{"compound": "GaZrSb", "space_group": "Fdd2", "method": "DFT-r2SCAN", "states at Fermi level with spin-orbit coupling [per eV per atom]": 0.31}
{"compound": "C14H6CuN7", "space_group": "C2221", "method": "r2SCAN+rVV10 shifted to the HSE06 gap", "refractive index at 589 nm (along a)": 1.91, "refractive index at 589 nm (along b)": 1.97, "refractive index at 589 nm (along c)": 1.85}
{"compound": "Ba8AuZn2", "space_group": "C2/m", "method": "DFT-r2SCAN", "remark": "elastically unstable", "density [g/cm³]": 4.20}
{"compound": "MgCaBaTe3", "space_group": "Cmcm", "method": "DFT-HSE06", "calculated band gap [eV]": 2.2}
{"compound": "SrLiB9O15", "space_group": "R3c", "method": "DFT-r2SCAN", "electrons per atom (filled shells, B 2p)": 1.1, "band centre from the valence band top (filled shells, B 2p) [eV]": -4.84, "electrons per atom (filled shells, O 2p)": 4.9, "band centre from the valence band top (filled shells, O 2p) [eV]": -2.97}
{"compound": "low tridymite (SiO2)", "space_group": "Cc", "lab value": "SiO2 (amorphous): electron mass 0.5 m_e (film, tunnelling effective mass, thermally grown thin oxide, Fowler-Nordheim tunnelling)", "method": "DFT-r2SCAN", "electron mass (at 16° from [101]) [m_e]": 0.55, "electron mass (along b) [m_e]": 0.56, "electron mass (along [10−1]) [m_e]": 0.56}
{"compound": "Li4MgCo3O8", "space_group": "C2/m", "method": "DFT-HSE06", "calculated band gap [eV]": 2.3}
{"compound": "C24H22Cl2N4O6", "space_group": "P-1", "method": "r2SCAN+rVV10", "elastic constant (C24) [GPa]": 1.0, "elastic constant (C25) [GPa]": -1.8, "elastic constant (C26) [GPa]": -4.5, "elastic constant (C34) [GPa]": 2.1, "elastic constant (C35) [GPa]": 1.4, "elastic constant (C36) [GPa]": -4.1}
{"compound": "Sn2Ni3Mg", "space_group": "P6/mmm", "method": "DFT-r2SCAN", "calculated band gap [eV]": 0.0}
{"compound": "Ba3IrO7", "space_group": "P4/mbm", "method": "DFT-r2SCAN", "states at the Fermi level per eV per atom of its element (Ba 5d)": 0.053, "states at the Fermi level per eV per atom of its element (Ir 5d)": 0.97, "states at the Fermi level per eV per atom of its element (O 2p)": 0.41}
{"compound": "LiCu2MnCl6", "space_group": "C2/c", "method": "r2SCAN+U", "states at the Fermi level per eV per atom of its element (Cu 3d)": 0.65, "states at the Fermi level per eV per atom of its element (Mn 3d)": 0.023, "states at the Fermi level per eV per atom of its element (Cl 3p)": 0.093}
{"compound": "TaBS", "space_group": "R-3m", "method": "r2SCAN+rVV10", "field gradient Vzz (Ta) [×10²¹ V/m²]": -10.4, "field gradient's asymmetry (Ta)": 0.00, "quadrupole coupling size (Ta) [MHz]": 795, "highest NQR line (Ta) [MHz]": 170, "field gradient Vzz (B) [×10²¹ V/m²]": -0.38, "field gradient's asymmetry (B)": 0.00}